DFT results

amorphous InGaZnO4 of low density (5.24 g/cm³), O atom (bonded to 1 In, 1 Ga and 1 Zn; to 1 In, 1 Ga and 2 Zn without the defect; 1.85 Å from the defect) at an O vacancy (charge +2; the missing O was bonded to 1 In and 3 Zn; nearest metals In at 2.2 Å, Zn at 2.3 Å, Zn at 2.4 Å, Zn at 2.5 Å and Ga at 3.6 Å) / HSE06 on r2SCAN geometries (remark: such values missed their lab check; a learned potential made the glass; includes a lasting rearrangement of the glass) / NQCC C_Q for ¹⁷O 5.99 MHz